Calculated properties

We ran SevenNet-0 (machine-learned potential) on Ta2W3 (space group Fmmm) ((010)-plane biaxial strain: -1.2%) and found that its strain energy E_s is 3.210 meV atom⁻¹ and its mean in-plane normal stress in the tension-positive convention is -2.609 GPa.